Within detailed balance with unit sticking on rev-vdW-DF2, Al(N(CH3)2)2(CH3) adsorbed on Al-terminated D023-ZrAl3(110) (remark: this method missed its lab check on binding energies) is found to have a log10 of the rate constant for desorption in s⁻¹ at 200 °C of -8.7, a log10 of the rate constant for desorption in s⁻¹ at 300 °C of -3.6 and a log10 of the rate constant for desorption in s⁻¹ at 400 °C of -0.1.